Computed values

A neutral Ag vacancy (site 5 of 5) in Ag14InSn [P4/mmm] (32-atom cell, from the pure elements) was studied in SevenNet-0 (machine-learned potential), where its formation energy E_f equals 0.5 eV.